Calculations on a Si vacancy with added 4 H near the interface of Si4O5N2 on Si(001) (3.4 Å into the Si from interface 1) with r2SCAN meta-GGA (remark: one site in one model; a nearby site is lower; a lower state of another sort isn't counted; a broken-symmetry spin state; not checked against measurements) yield a total binding energy with respect to 4 isolated H atoms (positive = stable), with the charge state held at 0 of 12.73 eV, a binding energy of 4 H atoms with respect to free atoms, positive for bound, Fermi level at the Si valence-band edge of 12.73 eV and a binding energy relative to 4 atomic H (positive if bound), Fermi level at the center of the Si bandgap of 12.73 eV.
With HSE06 hybrid DFT, we obtain for a Si vacancy with added 4 H near the interface of Si3N4 on Si(001) (1.2 Å into the Si from interface 1) (remark: one site in one model; includes a wider rearrangement of the stack; the carrier is trapped on other atoms nearby; not checked against measurements) a binding energy relative to 4 atomic H (positive if bound), Fermi level at the center of the Si bandgap of 11.31 eV and a dissociation energy into 4 free H atoms, Fermi level at the CBM of Si of 10.64 eV.
Calculations on a Si vacancy with added 4 H near the interface of HfO2 on Si(001) (3.1 Å into the Si from interface 1, the upper (001) face of Si against HfO2) with HISS (remark: one site in one model; includes a wider rearrangement of the stack; its rebonding leaves an atom further out short of a bond; its depth differs with its charge; not checked against measurements) yield a total binding energy with respect to 4 isolated H atoms (positive = stable), with the charge state held at +2 of 11.11 eV, a binding energy of 4 H atoms with respect to free atoms, positive for bound, Fermi level at the Si valence-band edge of 11.11 eV and a binding energy relative to 4 atomic H (positive if bound), Fermi level at the center of the Si bandgap of 11.48 eV.